With DFT-LDA, we obtain for Fe-substituted GaN in the rocksalt structure (Fe cation-site fraction 8.33%) (stress-free, Ga44Fe4N48 SQS supercell, one configuration) (remark: the same calculation in r2SCAN+rVV10 missed its lab check; a structure wasn't relaxed in its final electronic state; an electronic state is unsure) a relative energy with respect to the wurtzite phase of 751.5 meV per formula unit.
With HSE06 on r2SCAN+rVV10 geometries, we obtain for zinc blende ZnO with Y on 12.5% of the cation sites and compensating vacancies on 6.25% of the cation sites (stress-free, one quasi-random Zn39Y6O48 cell) (remark: not checked against measurements) a relative energy with respect to the wurtzite phase of 21.2 meV per formula unit.